When monoclinic MnMo2Nb8Re in C2/m is calculated with PET-OMat-S (machine-learned potential), the heat of formation is -0.11 eV/atom.
We ran r2SCAN+SOC on a neutral scandium antisite on the aluminum site (site 2 of 2) in monoclinic Al2GaN6Sc3 in Pm (vs. pure elements, 24 atoms/cell) and found that its formation enthalpy is -1.55 eV.
We ran DFT-r2SCAN on orthorhombic BiO4Ti in Cmcm and found that its theoretical density is 6.702 g/cm3, its ⟨d_NN⟩ is 2.023 angstrom, its cell parameter a is 3.782 angstrom, its unit-cell edge length b is 15.21 angstrom, its lattice constant c is 5.529 angstrom and its average distance from Ti to its 6 nearest neighbors is 1.966 angstrom.
When a monoclinic AlGa2O6Sc(001) slab in C2/c (5.2 Å thick film) is calculated with DFT-r2SCAN, the surface energy per unit area is 1.24 J m⁻².
When the (110) surface of Ti4FeZn in P4/mmm (6.2 Å film) is calculated with DFT-PBEsol, the ⟨d_NN⟩ is 2.564 angstrom, the film thickness t from the outermost nuclear positions is 4.107 angstrom and the shortest nearest-neighbor distance is 2.405 angstrom.
When orthorhombic Cu3Ir4Pd in C222 is calculated with DFT-PBEsol, the volume per atom is 13.2 Å³ per atom.
We ran DFT-r2SCAN on a triclinic ClLuMoO4(010) slab in P-1 (11.9 Å thick film) and found that its ionisation energy is 8.35 eV.
We ran DFT-PBEsol on CaYRh2 in P4/mmm (remark: without LO-TO splitting) and found that its highest-frequency Γ mode without LO–TO splitting is 246 cm^-1.
We ran DFT-PBEsol on a molybdenum atom occupying an iron lattice site in cubic Fe2Nb in Fd-3m (1 in every 16 substituted) and found that its cell parameter a is 6.737 angstrom, its average distance from the impurity site to the 6 nearest atoms is 2.415 angstrom and its relative change in volume per atom is 2.197 %.
When P substituting for Te in Mg2CdHgTe4 in I-4 (1 in 16) is calculated with DFT-HSE06, the calculated largest gap near E_F is 1.901 eV and the calculated E_gap (HOMO-LUMO) is 0.000 eV.
We ran DFT-PBEsol on hexagonal MnPt3 in P63/mmc and found that its electronic DOS in a window of about ±0.2 eV centered on the Fermi energy is 1.006 states/eV per atom, its spin polarisation in the vicinity of the Fermi level is 18.99 % and its maximum local spin moment is 3.753 Bohr magnetons. In the lab, MnPt3 (Cu3Au type, Pm-3m) shows an ordered moment of 3.6 μB (for Mn, 77 K, atomically ordered).
When a neutral H interstitial in Ca2Rh3Ni in R-3m (24-atom cell, from the pure elements) is calculated with DFT-r2SCAN, the formation enthalpy is -0.29 eV.